| compound | symmetry | functional | electron occupation of the 5d subshell per platinum atom | mean energy of the filled platinum 5d states measured from the Fermi level [eV] | electron occupation of the 5s subshell per indium atom | mean energy of the filled indium 5s states measured from the Fermi level [eV] | electron occupation of the 5p subshell per indium atom | mean energy of the filled indium 5p states measured from the Fermi level [eV] |
|---|---|---|---|---|---|---|---|---|
| CaPt₂In₂ | #11 | r2SCAN meta-GGA | 9.2 | -3.15 | 1.3 | -5.86 | 2.2 | -3.14 |